First-principles data

Within r2SCAN+rVV10, the band of the torsion of OH bonded to Hf (one mode per cell) at the reacting site before the step Hf-O-H* + SiH(NMe2)3 → Hf-O-SiH(NMe2)2* + HNMe2 (earlier: HfCl4 binds at O-H and loses Cl as HCl, then H2O replaces the grafted group's Cl with OH, releasing HCl (three times)) on α-cristobalite SiO2(101) with a single-silanol density of 4.9 nm⁻² (1.6 nm² cell) (remark: such values missed their lab check in r2SCAN+rVV10; less sure, as it couples to atoms that were held) is found to have a harmonic wavenumber of 429 cm-1 and a harmonic wavenumber with D in place of H of 328 cm-1.